formula, case, method, remark, lower limit of log10 of the uptake rate on Mo(110) over that on SiO2 (150 °C), lower limit of log10 of the uptake rate on Mo(110) over that on SiO2 (250 °C), lower limit of log10 of the uptake rate on Mo(110) over that on SiO2 (350 °C), upper limit of log10 of the uptake rate on Mo(110) over that on SiO2 (150 °C), upper limit of log10 of the uptake rate on Mo(110) over that on SiO2 (250 °C), upper limit of log10 of the uptake rate on Mo(110) over that on SiO2 (350 °C)
pristine Mo(110) compared to a-SiO2 with a surface OH density of 4.1 per nm², "initial uptake of Mo(C6H6)2 after the inhibitor acetylacetone (enol) (100 Pa; a layer with a one-molecule gap in each cell wherever it stays), precursor at 10 Pa", transition-state theory on optB88-vdW//r2SCAN+rVV10 (no better than guessing on published processes), "r2SCAN+rVV10 missed its lab check on sticking probabilities; first steps on ideal surfaces, not a film's selectivity; one patch of a glass that a learned potential made; the limits are for a further step that takes 1 s or no time; the slab has a lower form; this approach missed its lab check on selectivity; uptake on Mo(110) is rough; uptake on SiO2 may be too low", -21.0, -17.5, -14.8, -17.7, -11.8, -7.7